Computed values

crystal & case & theory & remark & molecular ΔE$_{ads}$ (negative for binding) [eV] \\
\hline
bare Ru(0001) & H2O adsorbed on a full inhibitor layer of chlorotrimethylsilane (bound by SiMe3Cl → SiC3H8Cl* + ½ H2; 2.5 per nm²), 1.57 nm² cell & r²SCAN+rVV10 & this method missed its lab check on layers' densities and losses; includes a rearrangement of the surface; some of the layer's molecules broke further as it was packed & -0.59 \\
clean TiN(100) & tricarbonyl(trimethylenemethane)ruthenium adsorbed on a full inhibitor layer of 1-octanethiol (bound by OctSH → C8H17S* + ½ H2; 5.6 per nm²), 1.78 nm² cell & optB88-vdW//r²SCAN+rVV10 & not checked against measurements & -0.42 \\
a-HfO$_{2}$ with a surface OH coverage of 6.7 per nm² & tetraisopropoxohafnium adsorbed on a full inhibitor layer of (dimethylamino)trimethylsilane (bound by SiMe3(NMe2) + H* → SiC3H9* + C2H7N; 2.5 per nm²), 1.19 nm² cell & optB88-vdW//r²SCAN+rVV10 & not checked against measurements; crowded by its periodic images; one patch of a glass that a learned potential made & -1.46 \\
amorphous MoO3 with 4.1 OH per nm² (a model of molybdenum's native oxide), carrying the product of O-H* + Mo(NtBu)2(NMe2)2 → O-Mo(NtBu)2(NMe2)* + HNMe2 & H2 adsorbed, 1.46 nm² cell & optB88-vdW//r²SCAN+rVV10 & not checked against measurements; one patch of a glass that a learned potential made & -0.14 \\